Task: estimate the r2SCAN+rVV10 result for the reaction H2O(g) → OH* + H* (dissociative adsorption; OH goes to the In atom and H to the P atom) at two bonded surface atoms (bare In and bare P) on clean (110)-oriented InP surface (computational cell spanning 1.47 nm^2) (remark: charges from the smooth valence density).
Answer: adsorbed-product Bader charge summed over the atoms from the gas -1.09 e